Task: estimate the rev-vdW-DF2 result for Sn₂H₂Cl₄ (P2₁/c, No. 14) (remark: doubtful).
Answer: electron band mass 1.49 m₀

Q: What does vdW-DF2 give for chalcopyrite AgAlS2 (I-42d) (+3% shear strain between [110] and [001])?
A: The electron band mass is 0.21 m₀.

Task: estimate the DFT-PBEsol result for BeAsP (Pna21).
Answer: electron band mass 0.45 m₀

Task: estimate the DFT-PBEsol result for NaTaO3 (Pm-3m) (on the lattice of NaUO3) (remark: doubtful).
Answer: electron band mass 0.46 m₀

Q: What does DFT-r2SCAN give for scheelite-type WPbO₄ (I4₁/a, No. 88) (+1% strain along the [001] axis, no transverse cell relaxation)?
A: The electron band mass is 1.02 m₀.

Task: estimate the DFT-PBEsol result for 2H-Si (shear strain of +2.25% between the [0001] and [11̄00] directions) (remark: doubtful: the gap is so narrow that the bands may be inverted).
Answer: electron band mass 0.27 m₀
As measured, unstrained Si (phase not stated) has an electron mass of 0.19 m_e (smallest effective mass).

Q: What does DFT (LDA) give for O1-NiO₂ (P3̄m1, No. 164) (under uniaxial strain of -0.8% in the [11̄00] direction) (remark: doubtful: it relaxed to a cell whose proportions differ from the given one's by over 8%)?
A: The electron band mass is 0.72 m₀.

Task: estimate the mTASK result for C₂₂H₁₂Se₂ (P1, No. 1) (remark: doubtful).
Answer: electron band mass 3.20 m₀

Q: What does TPSS give for B2 MgO (P = 4 GPa)?
A: The electron band mass is 0.28 m₀.

Task: estimate the DFT-HSE06 result for ordered NaSe₀.₅S₀.₅ (P6₃mc, No. 186).
Answer: electron band mass 0.43 m₀

Q: What does r2SCAN+rVV10 give for ordered Zr₀.₂₅Hf₀.₇₅Se₂ (R3̄m, No. 166)?
A: The electron band mass is 0.40 m₀.

Task: estimate the DFT-PBEsol result for GaAlIn₂Se₄ (P1, No. 1) ((010) biaxial strain, ε = +0.8%).
Answer: electron band mass 0.18 m₀

Q: What does DFT-PBEsol give for SrB2PbS6 (R-3)?
A: The electron band mass is 0.46 m₀.

Q: What does DFT-r2SCAN give for TiZrHf₂O₈ (P4̄2m, No. 111) ((001) biaxial strain, ε = -1%)?
A: The electron band mass is 2.10 m₀.

Task: estimate the DFT-PBEsol result for Al₃Ga₂Sc₃P₈ (Cmm2, No. 35) ((001) biaxial strain, ε = +0.8%).
Answer: electron band mass 0.35 m₀

Task: estimate the SG4 result for Zn₃BeSe₂Te₂ (Pmm2, No. 25).
Answer: electron band mass 0.13 m₀